PET-OMAD-S (machine-learned potential) gives KBeSb [P-6m2] a Hill shear modulus of 25.90 GPa, a Young's modulus (Voigt–Reuss–Hill average) of 62.05 GPa, a c11 of 103.3 GPa, a c12 of 19.23 GPa, a c13 of 6.32 GPa and a c33 of 55.47 GPa.
DFT-HSE06 gives CsHHfF6 [P1] (lattice parameters set to TlHHfF6 values) a calculated minimum direct energy gap of 9.151 eV.
Stillinger-Weber (force field) gives ordered Zn0.2Hg0.8S0.4Te0.6 [R3m] an incompressibility of 51 GPa.
DFT-HSE06 predicts that ordered In0.8Al0.2As [I-4m2] has a calculated E_g of 0.80 eV.
DFT-r2SCAN predicts that Fr5CuO2Po [P4/mmm] has a lattice constant a of 6.147 Å, a lattice parameter c of 9.733 Å, a mass per unit volume of 6.409 g/cm^3 and a ⟨d_NN⟩ of 2.770 Å.
DFT-HSE06 gives Zr2Mo2CN3 [Cmmm] (lattice parameters set to Zr2Nb2CN3 values) a density of states within about 0.2 eV of the Fermi energy of 0.437 states/eV per atom.
DFT-HSE06 predicts that In3Bi2 [C2/m] has a volume of 32.7 A^3/atom.
HSE12s predicts that CoAg7 [Fmmm] has a volume of 17.4 A^3/atom.
DFT (LDA) gives Ag2HgSiSTe3 [Cm] a ΔH_f of -0.13 eV/atom.
GLLB-SC predicts that SrPbSn2O6 [R3] (+1.6% uniaxial strain along [0001], other dimensions held) has a calculated E_g of 4.41 eV.
DFT-r2SCAN predicts that TiNbNi2Zn2 [P-3m1] (+1% [1-100] uniaxial strain) has a mean lateral strain ε_lat of -0.270 %.
DFT-PBEsol gives calcium indate [Cmcm] a wavenumber of the lowest-lying optical phonon at the Brillouin zone centre (negative if imaginary) of 51.66 cm-1, a mean clamped-ion dielectric constant of 4.764, a lattice thermal conductivity at 300 K, averaged over x, y and z of 5.502 W m-1 K-1, a mean κ_lat of the monoisotopic crystal at T = 300 K of 5.516 W m-1 K-1 and a n_∞ (orientational average) of 2.183.
SCAN+rVV10 predicts that Rb2K3NaO2Te [Pmm2] (remark: doubtful: the cell isn't fully relaxed) has a ΔH_f of -1.19 eV/atom.
DFT-PBEsol predicts that In3V2NiSe6 [P-62m] has a density of states within about 0.4 eV of the Fermi energy of 0.713 states/eV per atom, a DOS spin polarization near E_F of 26.54 %, a highest Γ-point phonon frequency of the simulation cell of 306.1 cm-1 and a maximum atom-resolved spin moment of 0.944 Bohr magnetons.
optB86b-vdW predicts that ZrTa3B4 [Pmm2] (remark: doubtful: it includes the strain energy of another functional's geometry) has a ΔH_f of -0.80 eV/atom.
MACE-MPA-0 (machine-learned potential) gives MgHf3As4 [Pm-3m] a volume of 19.9 A^3/atom.